Computed values

- freestanding Hf0.5Zr0.5O2 membrane with (101) faces and 5 cation layers, derived from the tetragonal P42/nmc polymorph, indexed with a = 3.6 Å, b = 3.6 Å, c = 5.2 Å, alternating Hf/Zr layers, coverage of 3 NH3 per 45 Å² surface cell on each side: r²SCAN on r²SCAN+rVV10 geometries (remark: not checked against measurements; it may have no barrier to the lower form; some molecules are loosely bound and turn easily; sensitive to the arrangement of H; only metastable) size of the vacuum-level shift from one face to the other 0.37 eV
- a free-standing (110) film of 8 cation layers cut from polar orthorhombic (Pca21) ZrO2, polar axis c, with 3 HCl taken up on each face per 37 Å² cell: LDA on r²SCAN+rVV10 geometries (remark: not checked against measurements; sensitive to the arrangement of H) size of the vacuum-level shift from one face to the other 0.01 eV
- free-standing (100) slab of polar orthorhombic (Pca21) HfO2 with 6 cation layers, polar axis [001], HCl-covered surfaces (1 HCl/25 Å² each): LDA on r²SCAN+rVV10 geometries (remark: not checked against measurements; sensitive to the arrangement of H) size of the vacuum-level shift from one face to the other 0.00 eV